Relaxed structures from a DFT study of interstitial O near the interface of amorphous Al2O3 on amorphous SiO2

They can include metastable forms and reference structures, such as a clean host or a free molecule. Learned potentials proposed many of the starting structures, and made any amorphous part.

A periodic cell (Al52O149Si35, charge +1, net moment 1 μB), relaxed in r2SCAN:
236
Lattice="11 0 0 0 11 0 0 0 24.3453" pbc="T T T"
Al 2.395 8.424 0.022
Al 5.369 1.005 0.124
Al 2.514 2.92 0.107
O 2.882 6.353 0.167
Si 7.141 7.428 0.224
O 4.198 8.721 0.316
O 1.06 1.966 0.352
Si 8.916 5.17 0.406
O 4.093 2.177 0.485
Al 6.01 4.826 0.566
O 2.378 10.304 0.58
Al 0.873 0.225 0.729
Al 10.533 2.824 0.829
O 7.662 4.355 1.117
O 9.463 1.544 1.156
O 6.086 6.552 1.158
Al 9.858 7.772 1.208
O 8.102 8.327 1.223
O 9.542 6.058 1.65
Al 3.831 10.013 1.587
O 5.129 0.192 1.723
O 2.642 3.722 1.735
O 1.867 8.002 1.671
Al 2.385 6.319 1.899
O 5.442 4.126 2.062
Al 4.175 2.963 2.157
O 10.917 3.556 2.392
Al 8.493 1.274 2.524
O 0.609 10.864 2.478
O 10.511 8.536 2.585
Al 7.408 9.1 2.799
Al 1.251 9.194 2.848
O 7.486 10.842 2.761
Al 5.44 6.779 2.892
O 5.799 8.469 2.934
Al 7.13 4.112 2.979
Al 10.322 5.158 2.985
O 1.2 5.551 2.951
O 7.077 2.277 3.084
O 3.694 6.437 3.145
Al 5.918 0.863 3.24
Al 1.522 3.686 3.16
O 3.058 9.864 3.156
O 4.407 1.992 3.607
O 8.754 4.389 3.675
Al 0.296 0.877 3.886
O 9.576 1.353 3.937
O 1.639 1.995 3.865
O 6.366 5.618 3.924
O 8.373 8.384 4.066
O 10.158 6.268 4.332
Al 10.184 7.999 4.306
O 2.767 4.06 4.401
O 0.96 8.562 4.493
Al 3.01 5.754 4.719
Al 3.847 10.274 4.659
O 5.53 10.826 4.661
Al 3.135 2.324 4.951
Al 9.101 5.185 5.325
Al 9.377 2.355 5.381
O 10.848 3.285 5.409
O 0.209 10.897 5.428
O 2.969 0.519 5.573
O 3.537 8.794 5.601
Al 6.19 5.933 5.748
O 4.373 5.707 5.795
Al 7.851 8.212 5.764
Al 1.851 8.32 5.939
O 8.343 3.637 6.038
O 7.985 6.39 6.027
O 1.956 6.575 6.07
O 6.075 7.728 6.135
O 7.94 10.026 6.104
Al 6.47 0.022 6.205
O 9.817 8.344 6.168
Al 9.664 10.42 6.418
Al 1.563 0.14 6.546
O 6.508 1.656 6.606
O 9.453 1.221 6.724
O 3.475 2.941 6.653
O 10.255 5.453 6.729
Al 4.699 8.514 6.875
Al 10.923 3.892 7.018
O 6.055 4.576 7.017
Al 7.084 3.154 7.13
Al 4.284 4.52 7.208
O 1.648 9.504 7.322
O 5.561 9.995 7.257
Al 9.788 6.928 7.544
O 1.236 1.417 7.697
O 1.49 4.202 7.667
Al 1.774 5.92 7.757
Al 2.461 2.775 8.222
O 10.088 10.467 8.174
Al 10.474 1.288 8.319
O 3.463 5.806 8.299
O 10.088 3.075 8.38
O 0.427 6.967 8.406
O 8.756 8.105 8.513
O 3.947 8.741 8.513
O 8.677 5.661 8.801
O 7.327 3.246 8.94
O 4.165 3.541 8.951
Al 2.367 9.368 8.981
Al 5.662 9.588 8.982
Al 8.92 9.696 9.225
Al 8.944 4.004 9.354
Al 7.743 6.996 9.388
O 7.285 10.316 9.361
O 6.152 7.833 9.509
O 5.041 0.063 9.79
Al 5.764 3.536 9.764
O 1.861 2.705 9.926
O 2.395 10.819 9.989
Al 3.584 5.197 10.059
O 10.806 1.004 10.181
O 1.639 5.418 10.164
Al 0.588 6.855 10.183
O 5.531 5.168 10.326
O 1.8 8.202 10.281
Al 6.656 0.574 10.564
Al 1.547 1.221 10.814
O 9.497 9.847 10.847
O 8.27 1.206 10.925
O 9.81 4.13 10.889
O 3.898 6.789 10.959
Al 5.721 6.808 10.969
O 5.864 2.354 11.097
O 10.192 7.22 11.116
Al 3.954 10.754 11.114
Si 9.63 0.397 11.212
O 7.614 6.834 11.168
Al 1.38 3.938 11.261
Si 2.867 7.909 11.543
O 3.214 4.12 11.657
O 3.749 9.186 11.806
O 5.903 10.821 12.037
O 3.069 0.907 12.099
O 7.576 3.984 12.123
Si 8.958 7.067 12.117
O 0.906 2.34 12.201
Si 9.157 4.276 12.37
Si 6.388 3.015 12.541
O 0.799 4.934 12.62
O 10.142 0.605 12.737
O 1.958 7.327 12.722
O 5.425 7.156 12.871
O 9.156 5.758 13.025
O 8.52 8.285 13.117
Si 3.652 4.021 13.238
O 5.272 3.965 13.229
Si 10.749 1.997 13.327
O 9.676 3.181 13.406
O 6.807 1.799 13.523
Si 6.135 0.323 13.555
Si 1.57 5.962 13.562
Si 3.25 1.071 13.73
O 5.781 8.112 13.694
O 3.159 2.663 13.99
O 2.998 5.279 14.026
O 4.67 0.456 14.216
Si 7.383 8.678 14.161
O 7.091 10.249 14.316
O 2.13 0.199 14.481
O 0.634 6.438 14.772
O 0.166 1.772 14.858
O 7.466 7.912 15.541
Si 1.063 0.664 15.617
Si 10.985 6.557 16.236
O 0.187 10.443 16.161
O 9.76 5.517 16.48
O 10.376 8.043 16.47
O 1.872 1.324 16.819
Si 6.972 7.9 17.107
O 5.478 7.297 17.206
O 1.156 6.276 17.299
Si 10.711 9.392 17.294
O 7.069 9.467 17.578
O 8.208 1.212 17.71
O 1.71 3.738 17.677
O 7.844 6.764 17.834
O 3.24 8.277 17.848
Si 8.898 5.536 17.863
O 8.246 4.038 18.02
Si 1.893 2.217 18.148
O 9.473 9.979 18.131
O 3.48 5.659 18.198
Si 4.266 7.085 18.245
Si 1.912 5.23 18.254
Si 8.02 10.645 18.256
O 0.791 9.059 18.422
Si 8.058 2.559 18.678
O 3.318 2.029 18.896
Si 2.294 8.999 18.936
O 9.881 6.011 19.052
O 2.803 10.494 19.149
O 0.764 1.671 19.2
O 6.561 2.35 19.293
O 1.243 5.224 19.741
O 7.395 10.874 19.742
O 4.759 7.248 19.797
Si 3.387 0.769 19.92
O 9.101 2.464 19.935
O 4.892 0.458 20.288
Si 6.377 1.047 20.261
Si 10.801 5.7 20.344
O 2.394 8.128 20.297
Si 0.811 1.325 20.804
Si 3.715 7.529 21.022
O 10.899 0.078 21.245
O 2.386 1.088 21.177
O 9.862 4.685 21.175
Si 9.678 3.117 21.316
O 0.101 6.838 21.405
O 0.174 2.562 21.617
O 6.626 1.51 21.76
O 3.406 6.216 21.895
O 4.356 8.65 21.991
O 9.909 8.933 22.138
Si 10.068 10.484 22.524
O 8.696 2.786 22.552
Si 0.057 7.884 22.616
O 8.616 0.166 22.724
Si 7.755 1.516 22.904
O 1.554 8.422 22.889
O 2.51 4.079 23.211
Si 3.446 5.378 23.274
Si 5.073 9.167 23.312
O 5.155 10.739 23.342
O 6.481 8.374 23.484
O 4.976 4.922 23.581
O 8.036 6.252 23.863
O 10.825 10.535 23.933
O 10.566 7.361 24.067
O 10.054 4.216 24.229
O 6.928 1.709 24.278

A periodic cell (Al52O149Si35, charge +1, net moment 1 μB), relaxed in r2SCAN:
236
Lattice="11 0 0 0 11 0 0 0 24.3453" pbc="T T T"
Al 2.445 8.426 0.017
Al 5.412 0.996 0.123
Al 2.555 2.91 0.132
O 2.947 6.347 0.198
Si 7.188 7.397 0.213
O 4.249 8.707 0.342
O 1.102 1.957 0.366
Si 8.974 5.152 0.398
O 4.118 2.139 0.489
Al 6.075 4.785 0.55
O 2.437 10.308 0.569
Al 0.933 0.222 0.74
Al 10.587 2.819 0.854
O 7.73 4.332 1.126
O 9.503 1.555 1.189
O 6.145 6.515 1.16
Al 9.919 7.758 1.189
O 8.161 8.309 1.195
Al 3.891 10.02 1.581
O 5.194 0.202 1.743
O 9.594 6.044 1.65
O 1.958 8.026 1.687
O 2.713 3.684 1.778
Al 2.465 6.349 1.923
O 5.513 4.062 2.039
Al 4.244 2.912 2.157
O 0.004 3.558 2.413
O 0.683 10.895 2.503
Al 8.554 1.257 2.556
O 10.61 8.514 2.556
Al 7.49 9.082 2.772
O 7.55 10.824 2.786
Al 5.515 6.779 2.882
O 5.881 8.465 2.888
Al 1.323 9.214 2.855
Al 7.198 4.076 2.963
Al 10.373 5.149 2.984
O 1.272 5.569 2.951
O 7.137 2.249 3.128
O 3.106 9.928 3.148
Al 1.612 3.741 3.196
O 3.769 6.467 3.188
Al 5.984 0.833 3.275
O 4.456 1.983 3.644
O 8.81 4.378 3.685
Al 0.366 0.905 3.907
O 6.4 5.553 3.897
O 9.639 1.35 3.964
O 1.674 2.075 3.974
O 8.501 8.373 4.012
Al 10.289 7.97 4.281
O 10.251 6.236 4.358
O 2.886 4.141 4.46
O 1.021 8.576 4.503
Al 3.87 10.32 4.664
O 5.571 10.809 4.704
Al 3.089 5.845 4.782
Al 3.206 2.367 4.99
Al 9.385 2.339 5.402
O 10.779 3.392 5.426
Al 9.248 5.093 5.362
O 0.277 10.92 5.445
O 3.537 8.79 5.493
O 3.031 0.558 5.617
Al 6.358 5.887 5.673
O 6.275 7.716 5.735
Al 8.011 8.197 5.702
O 8.303 3.577 6.043
O 4.445 6.053 5.956
Al 1.879 8.357 5.986
O 8.123 6.344 6.069
O 1.972 6.599 6.118
O 7.982 9.995 6.133
O 9.887 8.35 6.155
Al 6.443 10.877 6.301
Al 9.72 10.403 6.422
Al 4.806 8.137 6.494
Al 1.611 0.203 6.572
O 9.499 1.207 6.738
O 3.506 2.999 6.685
O 6.49 1.502 6.801
O 10.348 5.448 6.801
O 6.037 4.507 6.86
Al 7.048 3.071 7.146
Al 10.973 3.871 7.075
O 5.5 9.657 7.206
Al 4.321 4.548 7.263
O 1.683 9.568 7.356
Al 9.732 6.883 7.587
O 1.247 1.486 7.707
O 1.534 4.229 7.712
Al 1.717 5.96 7.805
O 3.666 7.89 7.963
O 10.141 10.448 8.185
Al 10.479 1.296 8.345
Al 2.503 2.818 8.29
O 10.073 3.084 8.395
O 3.45 5.78 8.399
O 0.401 7.018 8.465
O 8.693 8.116 8.485
O 8.668 5.694 8.77
O 7.283 3.344 8.944
O 3.803 8.903 8.894
O 4.213 3.594 8.956
Al 5.692 9.562 8.959
Al 2.056 9.486 9.116
Al 8.889 9.71 9.186
O 7.265 10.388 9.25
Al 8.927 4.04 9.354
Al 7.699 7.004 9.414
O 6.123 7.872 9.563
O 4.979 0.058 9.672
Al 5.77 3.663 9.852
O 1.854 2.766 9.968
O 2.301 10.934 10.005
O 10.765 1.046 10.187
O 1.662 5.474 10.209
Al 0.565 6.873 10.25
Al 3.6 5.333 10.255
O 5.487 5.287 10.44
O 1.714 8.255 10.376
Al 6.587 0.638 10.472
O 9.445 9.874 10.806
O 8.21 1.225 10.87
Al 1.497 1.298 10.873
O 9.753 4.15 10.899
O 5.82 2.39 11.084
O 7.667 6.748 11.14
O 3.895 6.932 11.101
Al 3.957 10.853 11.108
Si 9.567 0.421 11.193
Al 5.769 6.977 11.23
O 10.189 7.237 11.163
Al 1.386 3.98 11.311
O 3.217 4.173 11.714
Si 2.817 8.026 11.656
O 3.562 9.373 11.897
O 5.735 10.919 11.912
O 3.033 1.032 12.064
O 7.519 3.96 12.147
O 0.843 2.384 12.233
Si 8.948 7.068 12.155
Si 9.094 4.28 12.384
Si 6.358 2.959 12.575
O 0.809 4.979 12.643
O 10.079 0.626 12.71
O 1.92 7.389 12.807
O 5.926 7.784 12.787
O 9.143 5.741 13.048
O 8.498 8.263 13.127
Si 10.676 2 13.347
O 5.243 3.879 13.305
Si 3.634 4.04 13.31
O 9.617 3.188 13.42
Si 6.021 0.25 13.481
O 6.792 1.693 13.479
Si 1.564 5.999 13.607
Si 3.17 1.123 13.708
Si 7.008 8.422 13.802
O 3.046 2.706 14.029
O 3.005 5.329 14.063
O 6.824 10.028 14.104
O 4.586 0.509 14.169
O 2.046 0.228 14.424
O 0.608 6.442 14.797
O 0.058 1.729 14.877
O 7.004 7.736 15.258
Si 1.002 0.637 15.605
Si 10.939 6.539 16.247
O 0.203 10.376 16.164
O 9.766 5.441 16.461
O 10.296 8.006 16.486
O 1.81 1.324 16.796
Si 6.844 7.856 16.861
O 5.372 7.297 17.225
O 1.12 6.293 17.306
O 7.074 9.433 17.308
Si 10.657 9.355 17.297
O 8.132 1.202 17.625
O 7.775 6.746 17.579
O 1.703 3.747 17.659
Si 8.811 5.53 17.778
O 3.178 8.319 17.912
O 8.161 4.03 17.975
Si 1.862 2.22 18.12
O 9.422 9.996 18.09
Si 7.938 10.603 18.097
Si 1.853 5.236 18.26
O 3.41 5.688 18.277
Si 4.2 7.114 18.286
O 0.702 9.011 18.463
Si 7.993 2.536 18.612
O 3.296 2 18.842
O 9.737 6.066 19.004
Si 2.201 8.999 18.997
O 0.741 1.706 19.2
O 6.512 2.303 19.262
O 2.648 10.508 19.253
O 7.261 10.775 19.572
O 1.109 5.208 19.709
O 4.726 7.277 19.829
Si 3.331 0.792 19.924
O 9.05 2.451 19.867
Si 6.332 0.968 20.184
O 4.827 0.432 20.28
Si 10.677 5.738 20.282
O 2.345 8.116 20.349
Si 0.797 1.393 20.809
O 9.739 4.72 21.109
Si 3.684 7.531 21.051
O 2.381 1.227 21.188
Si 9.594 3.148 21.24
O 10.978 0.099 21.306
O 0.026 6.856 21.358
O 0.086 2.611 21.587
O 6.66 1.355 21.689
O 3.409 6.204 21.92
O 4.324 8.643 22.038
O 9.93 8.961 22.171
O 8.596 2.852 22.476
Si 0.054 7.866 22.598
Si 10.126 10.505 22.565
O 8.701 0.23 22.767
Si 7.753 1.525 22.847
O 1.557 8.376 22.91
O 2.536 4.077 23.252
Si 3.484 5.367 23.295
Si 5.11 9.139 23.324
O 5.212 10.709 23.371
O 6.509 8.328 23.47
O 5.015 4.903 23.585
O 8.068 6.21 23.856
O 10.569 7.3 24.037
O 10.861 10.501 23.992
O 6.93 1.753 24.22
O 10.1 4.184 24.226

A periodic cell (Al52O149Si35), relaxed in r2SCAN:
236
Lattice="11 0 0 0 11 0 0 0 24.3453" pbc="T T T"
Al 2.381 8.406 0.038
Al 5.34 0.983 0.128
Al 2.494 2.9 0.133
O 2.864 6.328 0.189
Si 7.127 7.417 0.236
O 4.189 8.679 0.345
O 1.043 1.938 0.365
Si 8.891 5.146 0.402
O 4.073 2.158 0.504
Al 5.987 4.816 0.575
O 2.395 10.283 0.598
Al 0.889 0.199 0.758
Al 10.51 2.796 0.834
O 7.638 4.342 1.123
O 9.434 1.524 1.168
O 6.065 6.543 1.164
Al 9.851 7.753 1.228
O 8.092 8.308 1.238
O 9.531 6.03 1.641
Al 3.847 9.978 1.616
O 5.132 0.177 1.736
O 1.859 7.99 1.688
O 2.627 3.703 1.755
Al 2.373 6.305 1.922
O 5.424 4.115 2.071
Al 4.162 2.951 2.174
O 10.905 3.537 2.388
O 0.621 10.847 2.503
Al 8.497 1.265 2.558
O 10.513 8.52 2.603
Al 7.402 9.091 2.82
O 7.486 10.834 2.78
O 1.173 5.533 2.941
Al 5.42 6.775 2.902
O 5.784 8.468 2.929
Al 1.256 9.174 2.88
Al 7.12 4.11 2.99
Al 10.306 5.14 2.985
O 7.073 2.27 3.088
Al 1.504 3.68 3.184
O 3.675 6.434 3.171
O 3.066 9.846 3.182
Al 5.917 0.857 3.258
O 4.408 1.987 3.621
O 8.747 4.38 3.679
Al 0.312 0.865 3.91
O 1.646 1.99 3.877
O 6.36 5.62 3.917
O 9.593 1.355 3.957
O 8.37 8.384 4.082
O 10.154 6.264 4.319
Al 10.187 7.992 4.332
O 2.753 4.068 4.417
O 0.975 8.541 4.523
Al 3.855 10.27 4.687
O 5.539 10.824 4.681
Al 3.009 5.756 4.771
Al 3.144 2.333 4.971
Al 9.117 5.192 5.338
Al 9.407 2.373 5.397
O 10.87 3.321 5.394
O 0.235 10.892 5.447
O 2.982 0.526 5.586
O 3.555 8.8 5.639
O 4.395 5.705 5.8
Al 6.205 5.946 5.751
Al 7.873 8.221 5.796
O 8.372 3.649 6.047
O 7.988 6.393 6.002
Al 1.864 8.322 5.987
O 1.981 6.581 6.133
O 7.963 10.045 6.103
Al 6.492 0.033 6.226
O 6.091 7.738 6.168
O 9.825 8.348 6.176
Al 9.683 10.431 6.439
Al 1.584 0.15 6.575
O 6.543 1.676 6.589
O 9.491 1.238 6.732
O 3.512 2.953 6.657
O 10.287 5.482 6.721
Al 4.725 8.538 6.92
Al 10.978 3.931 7.009
O 6.087 4.595 7.012
Al 7.109 3.172 7.138
Al 4.319 4.54 7.237
O 5.601 10.011 7.291
O 1.68 9.525 7.358
Al 9.803 6.923 7.598
O 1.266 1.45 7.697
O 1.546 4.232 7.664
Al 1.82 5.945 7.867
Al 2.511 2.802 8.234
O 10.111 10.485 8.185
Al 10.507 1.317 8.332
O 3.539 5.865 8.319
O 10.129 3.113 8.363
O 0.441 7.006 8.441
O 8.737 8.133 8.501
O 3.985 8.773 8.545
O 8.701 5.702 8.736
O 7.366 3.296 8.935
O 4.226 3.58 8.935
Al 2.424 9.425 9.024
Al 5.704 9.615 9.037
Al 8.932 9.715 9.237
Al 8.984 4.055 9.333
Al 7.715 7.006 9.374
O 7.321 10.388 9.365
O 6.186 7.905 9.628
O 5.078 0.106 9.807
Al 5.81 3.625 9.771
O 1.899 2.748 9.923
O 2.444 10.882 10.007
Al 3.677 5.323 10.102
O 1.704 5.485 10.108
O 10.846 1.04 10.175
Al 0.65 6.931 10.223
O 5.579 5.257 10.339
O 1.881 8.251 10.305
Al 6.691 0.652 10.576
Al 1.589 1.268 10.826
O 9.526 9.886 10.845
O 8.317 1.266 10.915
O 9.848 4.187 10.862
O 5.905 2.439 11.086
O 7.762 6.742 11.098
O 3.964 6.854 11.082
Si 9.662 0.435 11.204
Al 1.44 3.993 11.232
Al 5.825 6.863 11.195
O 10.289 7.314 11.171
Al 4.042 10.839 11.184
O 3.26 4.194 11.635
Si 2.931 7.992 11.604
O 3.76 9.293 11.883
O 3.1 1.014 12.099
O 7.608 4.07 12.104
Si 9.013 7.107 12.113
O 5.903 10.982 12.064
O 0.93 2.398 12.194
Si 9.192 4.333 12.347
Si 6.422 3.103 12.534
O 0.867 5.011 12.566
O 10.188 0.64 12.72
O 1.958 7.432 12.748
O 5.946 7.301 12.893
O 9.255 5.794 13.023
O 8.423 8.25 13.109
O 5.29 4.026 13.228
Si 3.679 4.121 13.225
Si 10.769 2.038 13.312
O 9.705 3.225 13.376
O 6.859 1.914 13.516
Si 1.601 6.037 13.539
Si 6.143 0.445 13.606
Si 3.25 1.21 13.729
Si 6.974 8.057 13.85
O 3.098 2.799 13.982
O 3.046 5.395 13.998
O 4.681 0.697 14.246
O 6.198 9.508 14.196
O 2.152 0.289 14.463
O 7.194 10.585 14.54
O 0.647 6.431 14.759
O 0.14 1.78 14.856
O 7.208 7.463 15.328
Si 1.045 0.66 15.588
O 0.232 10.375 16.089
Si 10.964 6.523 16.202
O 9.782 5.436 16.445
O 10.318 7.993 16.427
O 1.788 1.304 16.844
Si 6.917 7.74 16.896
O 5.414 7.244 17.223
Si 10.694 9.347 17.22
O 1.129 6.279 17.286
O 7.137 9.33 17.284
O 8.16 1.146 17.596
O 1.698 3.74 17.668
O 7.794 6.659 17.715
Si 8.872 5.469 17.797
O 3.239 8.324 17.905
O 8.242 3.958 17.974
O 9.469 9.975 18.043
Si 7.97 10.54 18.05
Si 1.858 2.221 18.147
O 3.426 5.677 18.245
Si 1.869 5.234 18.25
Si 4.232 7.094 18.279
O 0.746 8.988 18.376
Si 8.034 2.466 18.599
O 3.297 2.001 18.862
O 9.819 6.002 19.002
Si 2.222 8.988 18.963
O 0.746 1.726 19.242
O 6.543 2.246 19.234
O 2.623 10.505 19.246
O 7.272 10.708 19.517
O 1.176 5.213 19.727
O 4.721 7.241 19.836
Si 3.335 0.771 19.92
O 9.069 2.365 19.871
Si 6.345 0.9 20.139
O 4.835 0.374 20.214
Si 10.725 5.686 20.303
O 2.334 8.097 20.316
Si 0.809 1.354 20.836
Si 3.66 7.505 21.043
O 9.777 4.643 21.084
O 2.4 1.196 21.201
Si 9.587 3.079 21.247
O 0.004 0.037 21.288
O 0.015 6.79 21.411
O 6.65 1.262 21.653
O 0.063 2.529 21.651
O 3.357 6.184 21.909
O 4.301 8.613 22.03
O 9.914 8.931 22.144
O 8.538 2.821 22.445
Si 10.125 10.472 22.547
Si 0.026 7.844 22.619
O 8.708 0.213 22.736
Si 7.718 1.477 22.826
O 1.532 8.357 22.906
O 2.48 4.054 23.235
Si 3.415 5.355 23.292
Si 5.043 9.137 23.332
O 5.095 10.71 23.361
O 6.467 8.37 23.497
O 4.948 4.904 23.591
O 8.007 6.234 23.867
O 10.85 10.476 23.975
O 10.524 7.336 24.07
O 6.876 1.694 24.184
O 10.001 4.165 24.211

A periodic cell (Al52O149Si35, charge -1, net moment 1 μB), relaxed in r2SCAN:
236
Lattice="11 0 0 0 11 0 0 0 24.3453" pbc="T T T"
Al 2.394 8.445 0.048
Al 5.365 1.02 0.14
Al 2.495 2.923 0.152
O 2.886 6.356 0.219
Si 7.127 7.426 0.271
O 1.039 1.964 0.369
Si 8.892 5.159 0.426
O 4.203 8.718 0.356
O 4.069 2.166 0.505
Al 5.993 4.828 0.6
O 2.415 10.323 0.582
Al 0.903 0.224 0.767
Al 10.505 2.813 0.858
O 9.416 1.548 1.176
O 7.644 4.357 1.151
O 6.061 6.554 1.192
Al 9.854 7.773 1.253
O 8.095 8.322 1.261
Al 3.86 10.02 1.623
O 5.156 0.214 1.746
O 9.545 6.048 1.652
O 1.872 8.03 1.693
O 2.632 3.7 1.776
Al 2.382 6.348 1.957
O 5.427 4.104 2.077
Al 4.164 2.947 2.189
O 10.903 3.547 2.407
O 0.628 10.864 2.504
Al 8.504 1.281 2.585
O 10.532 8.529 2.625
O 7.499 10.845 2.808
O 1.163 5.549 2.912
Al 5.417 6.8 2.943
O 5.786 8.492 2.922
Al 7.411 9.1 2.859
Al 1.266 9.191 2.909
Al 7.125 4.122 3.019
Al 10.303 5.154 3.009
O 7.078 2.282 3.109
Al 1.505 3.708 3.2
O 3.67 6.46 3.218
O 3.066 9.896 3.175
Al 5.928 0.87 3.3
O 4.409 1.997 3.642
O 8.749 4.403 3.7
Al 0.321 0.877 3.921
O 1.645 2.016 3.892
O 6.349 5.612 3.92
O 9.611 1.386 3.961
O 8.392 8.355 4.082
O 2.744 4.099 4.438
O 10.189 6.259 4.359
Al 10.217 7.99 4.367
O 1.016 8.515 4.534
Al 3.849 10.293 4.693
O 5.537 10.826 4.707
Al 3.019 5.775 4.849
Al 3.142 2.354 4.994
Al 9.421 2.374 5.426
O 10.862 3.363 5.418
Al 9.156 5.184 5.391
O 0.242 10.885 5.429
O 2.978 0.545 5.59
O 3.567 8.803 5.591
O 4.417 5.713 5.848
Al 6.229 5.932 5.759
Al 7.914 8.194 5.809
O 7.997 6.366 6.01
O 6.116 7.74 6.047
Al 1.893 8.318 6.023
O 8.378 3.638 6.073
O 7.966 10.029 6.09
O 2.007 6.583 6.219
O 9.851 8.385 6.177
Al 6.491 10.996 6.278
Al 9.685 10.385 6.451
Al 1.577 0.157 6.572
O 6.573 1.652 6.582
O 9.515 1.212 6.724
O 3.525 2.961 6.666
O 10.314 5.489 6.779
Al 4.778 8.523 6.839
O 6.104 4.579 7.02
Al 0.009 3.931 7.054
Al 7.106 3.15 7.156
Al 4.343 4.537 7.292
O 1.655 9.544 7.344
O 5.65 9.947 7.347
O 1.244 1.464 7.678
O 1.575 4.226 7.707
Al 9.887 6.86 7.776
Al 1.859 5.934 8.015
O 10.026 10.47 8.215
Al 10.49 1.288 8.332
Al 2.54 2.781 8.254
O 10.127 3.088 8.377
O 3.591 5.825 8.394
O 3.924 8.667 8.362
O 8.748 8.069 8.523
O 0.492 6.967 8.598
O 8.717 5.64 8.776
O 7.347 3.254 8.957
O 4.253 3.524 8.951
Al 2.473 9.417 8.988
Al 5.542 9.5 9.15
Al 8.88 9.646 9.28
Al 8.967 3.993 9.36
Al 7.705 6.932 9.381
O 6.148 7.742 9.516
O 7.23 10.182 9.518
O 5.107 0.342 9.577
Al 5.805 3.595 9.827
O 1.898 2.709 9.93
O 2.447 10.955 9.862
O 1.776 5.434 10.148
O 10.829 1.012 10.171
Al 3.723 5.323 10.188
O 1.942 8.326 10.283
O 5.601 5.219 10.421
Al 6.663 0.64 10.473
Al 0.815 6.949 10.484
Al 1.554 1.218 10.799
O 8.295 1.225 10.821
O 4.216 9.213 10.801
O 9.747 4.093 10.912
O 9.537 9.855 10.861
Al 4.063 10.954 10.934
O 7.748 6.739 11.129
O 10.262 7.252 11.131
Si 9.635 0.408 11.186
O 5.916 2.436 11.151
Al 1.486 3.92 11.234
O 4.012 6.806 11.214
Al 5.839 6.944 11.195
Si 3.084 8.129 11.546
O 3.292 4.1 11.666
O 5.754 10.988 11.915
O 3.049 0.878 12.059
Si 9.03 7.082 12.12
O 0.923 2.311 12.192
O 7.577 4.026 12.31
O 1.795 7.172 12.319
Si 9.169 4.296 12.411
Si 6.412 3.004 12.628
O 0.815 4.836 12.59
O 10.099 0.64 12.718
O 6.007 7.8 12.742
O 3.183 9.1 12.859
O 9.266 5.772 13.042
O 8.575 8.262 13.126
Si 10.752 2.003 13.31
Si 3.664 4.025 13.261
O 9.716 3.205 13.44
O 5.27 3.896 13.363
Si 1.571 5.971 13.415
Si 6.069 0.281 13.473
O 6.843 1.72 13.526
Si 3.221 1.075 13.686
Si 7.07 8.445 13.746
O 3.081 2.672 13.966
O 3.001 5.337 13.962
O 6.89 10.049 14.069
O 4.645 0.521 14.197
O 2.121 0.221 14.484
O 0.68 6.515 14.646
O 0.124 1.74 14.856
O 7.016 7.757 15.217
Si 1.049 0.662 15.602
Si 0.02 6.564 16.104
O 0.241 10.406 16.173
O 9.858 5.458 16.383
O 10.359 8.017 16.407
O 1.808 1.354 16.827
Si 6.891 7.863 16.808
O 1.199 6.318 17.176
O 5.436 7.322 17.263
Si 10.703 9.345 17.256
O 7.128 9.438 17.268
O 7.834 6.736 17.491
O 8.211 1.196 17.586
O 1.723 3.793 17.663
Si 8.895 5.546 17.694
O 8.263 4.031 17.919
O 3.253 8.383 17.946
Si 1.873 2.269 18.126
O 9.466 9.964 18.075
Si 7.994 10.598 18.054
Si 1.884 5.302 18.204
O 3.445 5.736 18.252
Si 4.249 7.152 18.305
O 0.74 8.973 18.426
Si 8.058 2.539 18.558
O 3.311 2.041 18.841
O 9.781 6.112 18.94
Si 2.221 9.025 19.003
O 0.762 1.784 19.227
O 6.562 2.31 19.186
O 2.601 10.552 19.278
O 7.293 10.782 19.517
O 1.144 5.332 19.658
O 9.083 2.442 19.836
Si 3.341 0.825 19.913
O 4.732 7.275 19.866
Si 6.356 0.976 20.111
O 4.848 0.434 20.185
Si 10.693 5.792 20.243
O 2.35 8.14 20.355
Si 0.823 1.438 20.827
O 9.76 4.728 21.016
Si 3.673 7.538 21.075
O 2.416 1.282 21.192
Si 9.593 3.166 21.21
O 0.021 0.128 21.298
O 10.982 6.871 21.38
O 6.652 1.351 21.623
O 0.074 2.631 21.614
O 3.37 6.217 21.939
O 4.314 8.654 22.052
O 9.925 9.012 22.128
O 8.542 2.902 22.405
Si 10.133 10.549 22.546
Si 0.009 7.9 22.617
O 8.717 0.299 22.717
Si 7.721 1.561 22.8
O 1.525 8.374 22.925
O 2.489 4.086 23.258
Si 3.429 5.383 23.323
Si 5.071 9.165 23.354
O 5.159 10.737 23.372
O 6.478 8.371 23.515
O 4.963 4.924 23.606
O 8 6.241 23.892
O 10.854 10.533 23.973
O 10.483 7.395 24.06
O 6.873 1.778 24.153
O 9.997 4.178 24.224
